DFT results

According to r2SCAN+rVV10, PbHf3Si4O16 (P-4m2) has a calculated density of 7.06 g cm⁻³, an energy relative to competing phases of 26 meV/atom and an energy of cohesion of 6.78 eV atom⁻¹.
According to r²SCAN, a (011̄2) slab of Hf₂TaW₃ (R3̄m, rhombohedral) has a surface energy per unit area of 3.15 J/m².
According to r2SCAN+rVV10, Pt₃Se₂S₄ (P3m1, trigonal) has a calculated density of 8.26 g cm⁻³, an energy relative to competing phases of 12 meV/atom and an energy of cohesion of 4.44 eV atom⁻¹.
According to r²SCAN, BaSc₄Os₂SnGe (P4/nmm, tetragonal) has a calculated density of 7.32 g cm⁻³, an energy of cohesion of 5.27 eV atom⁻¹ and a D(EF) of 0.386 per eV per atom.
At the HSE06, on the structure from r2SCAN, of the electrons alone, at long wavelengths level, Gd₂Zr₂O₇ pyrochlore shows an optical refractive index of 2.046 and a refractive index anisotropy (Δn) of 0.000.
At the r2SCAN+rVV10 level, CsNaLi₆Si₈O₂₀ (Pm, monoclinic) shows an atomic volume of 13.3 A^3/atom.
According to r2SCAN (on a learned potential's structures, which DFT didn't relax again where its forces were small, with any size correction from that potential's own relaxations), PrNdF₆ (Pmc2₁, orthorhombic) has a 3D F vacancy migration barrier of 0.33 eV.
According to r²SCAN, La₃Mg₃HfTaO₁₂ (Ia3̄, cubic) (remark: with most of the surface rearranged) has a surface energy weighted by Wulff facet area fractions of 1.42 J/m², a fractional area of the dominant set of symmetry-equivalent faces on the Wulff polyhedron of 48 %, an equilibrium crystal shape (ECS) flatness of 1, an elongation of the equilibrium morphology of 1, a sphericity of the Wulff shape of 0.96 and a formation energy of a 5 nm nanoparticle of -3.318 eV atom⁻¹.
At the r²SCAN level, Cu3Au-type Pt₃Cd shows a computed band-gap energy of 0.00 eV.
According to r²SCAN, a (212) slab of TiMo₂Au (P4₂/mmc, tetragonal) has a surface energy per unit area of 2.41 J/m².
According to r2SCAN+rVV10, a (101) slab of La₅Zn₃P₃O₅Br₂ (P4/nmm, tetragonal) (remark: perhaps lowered by a distortion) has a surface energy per unit area of 1.08 J/m².
At the the study of doping limits (r2SCAN+rVV10, against HSE06's band edges) level, Sb2Te3 (Pnma) shows a depth of the n-type pinning level below the bottom of the conduction band of 0.29 eV.
According to r²SCAN, a (100) slab of ScNi₄Ge₂ (P4₂/mnm, tetragonal) (treated as non-magnetic) has a surface energy per unit area of 1.87 J/m².
According to r²SCAN, ZnCoS₂ (I4̄2d, tetragonal) has a rigidity modulus of 35 GPa and a modulus of elasticity of 92 GPa.
At the r²SCAN level, Cu₃PSe₂S₂ (P4̄2₁m, tetragonal) shows a ΔHf of -0.27 eV atom⁻¹.
According to r2SCAN+D4, W₂O₃(BO₃)₂ (R32, rhombohedral) has a calculated density of 5.65 g cm⁻³ and an energy relative to competing phases of 83 meV/atom.
At the r²SCAN level, Ca₄Lu₂O₇ (P1̄, triclinic) shows a bulk elastic modulus of 111 GPa.
According to r²SCAN, Sr₃Al₂O₅Te (P4/mmm, tetragonal) has a total magnetic moment per atom of 0.00 Bohr magnetons per atom.
At the r²SCAN level, a (022̄1) slab of C₄₉O (R3m, rhombohedral) (remark: may be polar) shows a surface energy per unit area of 3.86 J/m².
According to r²SCAN, MgTl₂SiP₄ (I4̄2m, tetragonal) has a rigidity modulus of 32 GPa and a modulus of elasticity of 83 GPa.
At the HSEsol level, RbPb26Se26F (I4mm) shows a total magnetic moment per atom of 0.00 Bohr magnetons per atom.
Experimentally, BaO (Fm-3m) has a band gap of 4.0 eV (rocksalt). According to DD-r2SCANH with spin-orbit coupling, B1 BaO has a computed band-gap energy of 4.29 eV.
At the r²SCAN level, Li₁₇GdTa₁₈CO₃₅ (Cm, monoclinic) shows a calculated density of 9.68 g cm⁻³, an energy relative to competing phases of 68 meV/atom and an energy of cohesion of 6.41 eV atom⁻¹.
According to r2SCAN+rVV10, ordered Ga₀.₂Al₀.₈As (I4̄, tetragonal) has an atomic volume of 22.7 A^3/atom.